Calculated properties

* low quartz (silicon(IV) oxide), complex of Si-site Zr and Si-site As, net magnetization 0 μB (q = +1), 1 μB (q = 0): HSE (remark: one charge is never the lowest (negative U); such values missed their lab check) E(q = +1, R_eq of q = 0) − E(q = +1, R_eq of q = +1) 3.03 eV, E(q = 0, R_eq of q = +1) − E(q = 0, R_eq of q = 0) 2.59 eV
* 4H-carborundum (P63mc, no. 186), complex of a Si-on-C antisite and Si-site Mg, h site of Si, k site of C, net magnetization 2 μB in the +2 charge state and 1 μB in the +1 charge state, +2 charge state in a metastable structure: HSE (remark: it has rearranged away from the named sites; one charge is never the lowest (negative U); such values missed their lab check) E(q = +2, R_eq of q = +1) − E(q = +2, R_eq of q = +2) 0.60 eV, Huang–Rhys S of the final charge state +2 after a vertical transition at the geometry of charge state +1 17, effective phonon frequency ħΩ for charge state +2 in the +2/+1 configuration coordinate diagram 31 meV, E(q = +1, R_eq of q = +2) − E(q = +1, R_eq of q = +1) 0.73 eV, Huang–Rhys S of the final charge state +1 after a vertical transition at the geometry of charge state +2 19, effective phonon frequency ħΩ for charge state +1 in the +2/+1 configuration coordinate diagram 35 meV
* m-hafnium(IV) oxide, W interstitial defect, net magnetization 0 μB (q = +2), 1 μB (q = +1): HSE (remark: such values missed their lab check) E(q = +2, R_eq of q = +1) − E(q = +2, R_eq of q = +2) 1.27 eV, Huang–Rhys S of the final charge state +2 after a vertical transition at the geometry of charge state +1 48, effective phonon frequency ħΩ for charge state +2 in the +2/+1 configuration coordinate diagram 22 meV, E(q = +1, R_eq of q = +2) − E(q = +1, R_eq of q = +1) 1.41 eV, Huang–Rhys S of the final charge state +1 after a vertical transition at the geometry of charge state +2 66, effective phonon frequency ħΩ for charge state +1 in the +2/+1 configuration coordinate diagram 18 meV
* aluminium nitride, complex of a H interstitial defect and Al-site Ti, N↑ − N↓ equivalent to 0 μB at q = +2 and 1 μB at q = +1, higher-lying local minimum at q = +2: HISS (remark: one charge is never the lowest (negative U); the pair isn't bound at some charges; such values missed their lab check) E(q = +2, R_eq of q = +1) − E(q = +2, R_eq of q = +2) 1.00 eV, Huang–Rhys S of the final charge state +2 after a vertical transition at the geometry of charge state +1 13, effective phonon frequency ħΩ for charge state +2 in the +2/+1 configuration coordinate diagram 69 meV, E(q = +1, R_eq of q = +2) − E(q = +1, R_eq of q = +1) 1.02 eV, Huang–Rhys S of the final charge state +1 after a vertical transition at the geometry of charge state +2 15, effective phonon frequency ħΩ for charge state +1 in the +2/+1 configuration coordinate diagram 64 meV
* theta-Al2O3 (C2/m), N on O's site, on the O site with 3 Al neighbours at a mean 1.83 Å, net spin 1 μB at charge +2 and 0 μB at charge +1, in a metastable form at charge +1: DD-r2SCAN (remark: such values missed their lab check) E(q = +2, R_eq of q = +1) − E(q = +2, R_eq of q = +2) 2.21 eV, Huang–Rhys S of the final charge state +2 after a vertical transition at the geometry of charge state +1 42, effective phonon frequency ħΩ for charge state +2 in the +2/+1 configuration coordinate diagram 47 meV, E(q = +1, R_eq of q = +2) − E(q = +1, R_eq of q = +1) 1.86 eV, Huang–Rhys S of the final charge state +1 after a vertical transition at the geometry of charge state +2 39, effective phonon frequency ħΩ for charge state +1 in the +2/+1 configuration coordinate diagram 42 meV